DFT results

compound	system	theory	remark	¹⁷O quadrupolar coupling constant C_Q [MHz]	asymmetry parameter of the nuclear quadrupole interaction
amorphous InGaZnO4 (cooled at 270 K/ps)	O atom (neighbours Ga at 1.91 Å (which has 5 O), Ga at 1.91 Å (5 O), In at 2.20 Å (5 O); 3.59 Å from the defect) at an O vacancy holding one H (charge -1; as H on metal; the missing O was bonded to 2 In and 1 Ga; nearest metals Zn at 1.5 Å, In at 1.9 Å, Zn at 2.1 Å, Zn at 2.6 Å and Ga at 3.0 Å)	r2SCAN	such values missed their lab check; a learned potential made the glass; metals trap two of the electrons, and in HSE06 such forms are almost never as stable as charge +1; includes a lasting rearrangement of the glass	3.28	0.73